HSE06 gives Ba2Y2AgAuTe6 (Amm2) (remark: doubtful: it includes the strain energy of another functional's geometry) a BaYAgTe3–BaYAuTe3 mixing energy (Cmcm endmembers as reference) of -0.250 meV atom⁻¹.